Calculated properties

Calculations on ZrMo3S5Te3 [#156] with HSE06+D3(BJ) yield a density of states within about 0.4 eV of the Fermi energy of 0.155 states/eV per atom, a spin polarization ratio near the Fermi energy of 34.40 % and a maximum local spin moment of 0.338 μB.
Calculations on Hf_Bi in rhombohedral Bi2Se3 (on 1 of 14 sublattice sites) with SevenNet-l3i5 (machine-learned potential) (remark: doubtful: it includes the strain energy of another functional's geometry) yield a substitution energy of -2.19 eV.
Calculations on CdPbP2 (cadmium lead phosphide) [#122] with PET-MAD-S 1.6+D3(BJ) (machine-learned potential) yield a bulk modulus of 59 GPa.
Calculations on the (101) surface of Ti-Mo-Al compound Ti3Mo2Al [#123] (12.1 Å thick) with GGA-PBEsol yield a vacuum work function of 3.58 eV.